Calculated properties

cubic Zr6ZnGa [Pm-3], (211) face | DFT (r2SCAN) | γ_surf 1.73 J/m2
orthorhombic SrScNi [Cmcm] | DFT (r2SCAN) | magnetic moment per atom 0.00 μ_B/atom